Simulation summary

When orthorhombic Au3Cu3Sb2 (Pmm2) is calculated with LAK, the N(E) within ~0.2 eV of E_F is 0.296 states/eV per atom.
We ran SCAN on CsCl-type CaPd (Pm-3m) and found that its N(E) within ~0.2 eV of E_F is 0.337 states/eV per atom, its G_H is 17.62 GPa, its E_VRH is 48.83 GPa, its single-crystal elastic constant C11 is 89.01 GPa, its single-crystal elastic constant C12 is 62.30 GPa and its single-crystal elastic constant C44 is 21.21 GPa.
We ran rSCAN on hcp Cu and found that its N(E) within ~0.2 eV of E_F is 0.305 states/eV per atom and its mean Fermi speed is 10.67 10⁵ m/s.
We ran LAK on orthorhombic PdPtGe (Amm2) (under +1.8% shear between [010] and [001]) and found that its N(E) within ~0.2 eV of E_F is 0.221 states/eV per atom.
When tetragonal NbNiAl2 (I-4m2) (-1% axial strain in the [100] direction) is calculated with revTPSS, the N(E) within ~0.2 eV of E_F is 0.849 states/eV per atom, the mean Fermi speed is 2.902 10⁵ m/s, the energy relative to the unstrained structure is 0.229 meV/atom and the stress along the uniaxial loading direction (positive for tension) is -0.407 GPa.
We ran rSCAN on L12 HfRh3 (at p = 20 GPa) and found that its N(E) within ~0.2 eV of E_F is 0.714 states/eV per atom and its mean Fermi speed is 5.131 10⁵ m/s.
When a sheet of NiSe (+2% biaxial strain in its plane) is calculated with DFT-PBEsol, the N(E) within ~0.2 eV of E_F is 1.181 states/eV per atom, the energy relative to the unstrained structure is 2.446 meV/atom and the mean in-plane stress (σ_xx + σ_yy)/2 (negative in compression) is 0.755 N/m.
We ran DFT-PBE on tetragonal Sr2NbTiO6 (P4/mmm) (+2% axial strain in the [001] direction) and found that its N(E) within ~0.2 eV of E_F is 0.206 states/eV per atom, its energy relative to the unstrained structure is 4.269 meV/atom and its stress along the uniaxial loading direction (positive for tension) is 5.157 GPa.